| Crystal | System | Method | Remark | Result |
|---|---|---|---|---|
| oxidation of the Ge–Si bond in the SiGe cluster model GeH2(SiH3)-SiH3 by HO2⁻ in water | 1 further explicit water, etchant at 1 mol/L, multistep oxidation | ωB97M-V/SMD//B3LYP-D4 | this method missed its lab check; with so few waters the separated reactants lie too high, so the etchant seems too reactive | electronic energy of the reactant complex relative to the separated reactants -16.3 kJ/mol; electronic energy of the first transition state relative to the separated reactants (Si-O forms) -14.9 kJ/mol; electronic energy of the intermediate relative to the separated reactants (with the bond whole) -47.1 kJ/mol; electronic energy of the second transition state relative to the separated reactants (Ge-O forms, Ge-Si breaks and O-O breaks) -12.1 kJ/mol; electronic energy of the product complex relative to the separated reactants -472.1 kJ/mol |
| wet-etch reaction in which liquid water breaks the Si-Si bond of silicon modeled as a Si(OH)3-SiH3 cluster | microsolvated by 3 additional waters, in pure water, associative channel | ωB97M-V/SMD//B3LYP-D4 | this method missed its lab check | electronic energy of the reactant complex relative to the separated reactants -41.1 kJ/mol; electronic energy of the first transition state relative to the separated reactants (Si-O forms) 5.3 kJ/mol; electronic energy of the first intermediate relative to the separated reactants (adduct) 1.1 kJ/mol; electronic energy of the second transition state relative to the separated reactants (Si-Si breaks and H transfer) 44.5 kJ/mol; electronic energy of the second intermediate relative to the separated reactants (with the bond broken and a new group on the center) 31.7 kJ/mol; electronic energy of the third transition state relative to the separated reactants (3 H transfers) 38.5 kJ/mol |